Simulation summary

crystal & case & method & remark & result \\
\hline
gaseous Sc(MeCp)3 & name: tris(methylcyclopentadienyl)scandium & ωB97M-V//ωB97X-D3(BJ) & - & C 2p contribution to the orbital from which the electron is removed in vertical ionisation 98 %; RMS radius of the orbital vacated by vertical ionization 2.8 Å \\
gaseous GeH3(vinyl) & name: vinylgermane & ωB97M-V//ωB97X-D3(BJ) & - & C 2p contribution to the orbital from which the electron is removed in vertical ionisation 85 %; H 1s contribution to the orbital from which the electron is removed in vertical ionisation 10 %; RMS radius of the orbital vacated by vertical ionization 1.6 Å \\
gaseous GeHEt3 & name: triethylgermane & ωB97M-V//ωB97X-D3(BJ) & - & C 2p contribution to the orbital from which the electron is removed in vertical ionisation 64 %; Ge 4p contribution to the orbital from which the electron is removed in vertical ionisation 19 %; H 1s contribution to the orbital from which the electron is removed in vertical ionisation 13 %; RMS radius of the orbital vacated by vertical ionization 2.2 Å \\
gaseous CHFCl & name: chlorofluoromethyl radical & ωB97M-V//ωB97X-D3(BJ) & - & C 2p contribution to the orbital from which the electron is removed in vertical ionisation 57 %; Cl 3p contribution to the orbital from which the electron is removed in vertical ionisation 21 %; F 2p contribution to the orbital from which the electron is removed in vertical ionisation 12 %; C 2s contribution to the orbital from which the electron is removed in vertical ionisation 5 %; residual weight of the vertically ionized orbital after projecting out the occupied free-atom shells 4 %; RMS radius of the orbital vacated by vertical ionization 1.4 Å \\
gaseous In(EtCp)Me & name: (ethylcyclopentadienyl)(methyl)indium & ωB97M-V//ωB97X-D3(BJ) & - & C 2p contribution to the orbital from which the electron is removed in vertical ionisation 40 %; In 5s contribution to the orbital from which the electron is removed in vertical ionisation 29 %; In 5p contribution to the orbital from which the electron is removed in vertical ionisation 22 %; RMS radius of the orbital vacated by vertical ionization 2.3 Å \\
gaseous ZnF(acac) & name: (acetylacetonato)fluorozinc & ωB97M-V//ωB97X-D3(BJ) & - & C 2p contribution to the orbital from which the electron is removed in vertical ionisation 61 %; O 2p contribution to the orbital from which the electron is removed in vertical ionisation 33 %; residual weight of the vertically ionized orbital after projecting out the occupied free-atom shells 4 %; RMS radius of the orbital vacated by vertical ionization 1.7 Å \\
gaseous Rh(CO)4 & name: tetracarbonylrhodium & ωB97M-V//ωB97X-D3(BJ) & - & C 2p contribution to the orbital from which the electron is removed in vertical ionisation 35 %; Rh 4d contribution to the orbital from which the electron is removed in vertical ionisation 26 %; O 2p contribution to the orbital from which the electron is removed in vertical ionisation 16 %; C 2s contribution to the orbital from which the electron is removed in vertical ionisation 14 %; residual weight of the vertically ionized orbital after projecting out the occupied free-atom shells 7 %; RMS radius of the orbital vacated by vertical ionization 2.0 Å \\
gaseous PtMe2(cod) & name: (1,5-cyclooctadiene)dimethylplatinum & ωB97M-V//ωB97X-D3(BJ) & - & C 2p contribution to the orbital from which the electron is removed in vertical ionisation 45 %; Pt 5d contribution to the orbital from which the electron is removed in vertical ionisation 38 %; Pt 6s contribution to the orbital from which the electron is removed in vertical ionisation 11 %; RMS radius of the orbital vacated by vertical ionization 1.8 Å \\
gaseous Nb(vinyl)F4 & name: tetrafluoro(vinyl)niobium & ωB97M-V//ωB97X-D3(BJ) & - & C 2p contribution to the orbital from which the electron is removed in vertical ionisation 90 %; residual weight of the vertically ionized orbital after projecting out the occupied free-atom shells 4 %; RMS radius of the orbital vacated by vertical ionization 1.4 Å \\
gaseous 1,4-C6H4F2 & name: 1,4-difluorobenzene & ωB97M-V//ωB97X-D3(BJ) & - & C 2p contribution to the orbital from which the electron is removed in vertical ionisation 81 %; F 2p contribution to the orbital from which the electron is removed in vertical ionisation 16 %; RMS radius of the orbital vacated by vertical ionization 1.9 Å \\
gaseous Cu(allyl)2 & name: bis(allyl)copper & ωB97M-V//ωB97X-D3(BJ) & spin-contaminated & C 2p contribution to the orbital from which the electron is removed in vertical ionisation 84 %; Cu 3d contribution to the orbital from which the electron is removed in vertical ionisation 12 %; RMS radius of the orbital vacated by vertical ionization 2.1 Å \\
gaseous MoPhF5 & name: pentafluoro(phenyl)molybdenum & ωB97M-V//ωB97X-D3(BJ) & - & C 2p contribution to the orbital from which the electron is removed in vertical ionisation 97 %; RMS radius of the orbital vacated by vertical ionization 1.8 Å \\